Calculations on the complex formed by a N substitutional on O and a S substitutional on O in wurtzite ZnO [P63mc] (charge 0, spin 1/2, about Cs symmetry, nucleus: Zn with 3 O at 1.96 to 1.99 Å and 1 N at 1.97 Å, 1.97 Å from the atom with the most spin, mean of 2 alike) with r2SCAN on HSE06 geometries yield a quadrupole coupling eQVzz/h of ⁶⁷Zn of 6.20 MHz and a net spin on the atom (in its Voronoi cell) of 0.032 electrons.

Calculations on Sn-alloyed polar Pca2₁ ZrO2 with Sn on 6.25% of cation sites ((111) thin film, -2% epitaxial strain, one Zr30Sn2O64 SQS supercell, lowest unconstrained path found for ferroelectric switching of 32 f.u.) with HSE06 on r2SCAN+rVV10 geometries (remark: not checked against measurements) yield a switching barrier of 28.0 meV per formula unit.

With GGA-PBEsol, we obtain for the tetragonal (P42/nmc) phase of ZrO2 doped with Sc on 12.5% of cation sites, with 3.12% of the O sites vacant for charge compensation (lattice-matched to the polar phase's (001) plane under -2% biaxial strain, own minimum-energy orientation, cation disorder from a single Zr28Sc4O62 SQS) (remark: the same calculation in r2SCAN+rVV10 missed its lab check) a mean static permittivity (at fixed strain) of 38.2, a static permittivity normal to the film (at fixed strain, with its fourfold axis along the film's normal) of 22.2, a lowest principal static permittivity (at fixed strain) of 22.2, a middle principal static permittivity (at fixed strain) of 40.8 and a highest principal static permittivity (at fixed strain) of 51.7.

Calculations on the reactant complex of the gas-phase protolysis VOCl3 + (CH3)3CNH2 → VO((CH3)3CNH)Cl2 + HCl (singlet) with ωB97M-V//ωB97X-D3(BJ) (remark: not checked against measurements) yield an enthalpy at 298 K relative to the separated reactants of -69.5 kJ/mol.

With r2SCAN ΔSCF on r2SCAN+rVV10 geometries, we obtain for an O atom (bonded to C, and to Hf of the surface; accepting an H bond from O) of intact adsorbed acetylacetone (enol) on aminated (001)-oriented monoclinic HfO2 with surface densities of 3.8 nm⁻² for bridging NH2 and 3.8 nm⁻² for bridging OH (coverage 0.95 × 10¹⁴ cm⁻²) (remark: its lab check passed, but had no case like this; the surface is metastable, as it has a lower form; at best metastable, as a reacted form is lower) a core-level O 1s binding energy (from the vacuum level of the adsorbate-free surface, calibrated to one measured line) of 536.86 eV, a core-level O 1s binding-energy shift (relative to the substrate's own line) of 2.15 eV, an initial-state part of the O 1s shift (relative to the substrate's own line) of 1.41 eV and a final-state (screening) part of the O 1s shift (relative to the substrate's own line) of 0.74 eV.

Calculations on the reaction Al-O + H2 → Al-H + H-O of one molecule with one Al-O bond in amorphous Al2SiO5 (at the bond with the lowest transition state found) with r2SCAN+rVV10 (remark: barely checked against measurements; a learned potential made the glass; probably about 0.2 eV too low, to judge by coupled cluster on molecules; the search is unsure in glasses with a metal) yield an activation barrier (from the molecule's lowest state beside the bond) of 0.84 eV.

With GGA-PBEsol, we obtain for a single Ni adatom on Rh(111) under 3% of biaxial tension (remark: not checked against measurements) a hopping diffusion barrier in the easiest direction of 0.220 eV.

With r2SCAN on PBEsol geometries, we obtain for antisite disorder in Al2Ti [Cmmm] (long-range order parameter 0.74, where 1 is ordered and 0 random, begun with parallel moments) (remark: this functional tends to overestimate metals' moments; relaxed without spin) a density of states at the Fermi level of 0.54 states/(eV atom) and an energy above the perfect crystal of 0.114 eV/atom.

With r2SCAN+rVV10, we obtain for the etch step H2O2(g) → H2O (near the surface, with no covalent bond to it) + O (on the site's neighbour Ge and a further Ge), with the surface's Ge-Ge parted (the first reaction of H2O2 near the Si-Ge back bond of (*Ge)(*GeH)(*Si)SiH) on H-terminated Si0.5Ge0.5(100)-(2×1) with one H per dimer atom (near the site: one Ge that starts bonded to Si at 2.40, Ge at 2.43, Ge at 2.45 and Ge at 2.45 Å, 1.22 nm² cell) (remark: its k-points omit Γ, so the gap may be too wide; one random arrangement of the alloy) a highest occupied level of the slab (before the step, relative to vacuum) of -5.06 eV and a lowest unoccupied level of the slab (before the step, relative to vacuum) of -3.38 eV.

With r2SCAN+rVV10, we obtain for rutile TiO2 with 4 interstitial H and 1 Ti vacancy in 16 formula units (lowest-energy config. found, stress = 0, SG P1, ideal rutile axes, a ≤ b) (remark: not checked against measurements; the rutile cell can't hold a distortion that may lower it; undoped rutile TiO2 comes out much too soft; includes local shifts around the defects) a mean polar displacement of Ti along a of 0.034 Å, a mean polar displacement of Ti along b of 0.015 Å and a mean polar displacement of Ti along c of 0.024 Å.

With ωB97M-V//ωB97X-D3(BJ), we obtain for the gas-phase dissociative ionization e⁻ + CoCp(CO)(SMe2) → Co(CO)(SMe2)⁺ + Cp + 2 e⁻ (remark: not checked against measurements; a ground state's spin is unsure) a thermochemical threshold energy at 0 K of 8.68 eV.

With rev-vdW-DF2, we obtain for the band of the C-H stretch of CH bonded to two C and Hf (mixed with the O-H stretch of hydrogen-bonded OH bonded to Si; 11 modes per cell) at the reacting site after the step O-Hf(C5H5)2Cl* + H2O → O-Hf(C5H5)2(OH)* + HCl (earlier: HfCp2Cl2 binds at O-H and loses Cl as HCl) on α-cristobalite SiO2(101) with 4.9 single silanols per nm² (1.6 nm² cell) (remark: such values missed their lab check in r2SCAN+rVV10; the product may have lower forms) a harmonic wavenumber (intensity-weighted mean) of 3139 cm-1.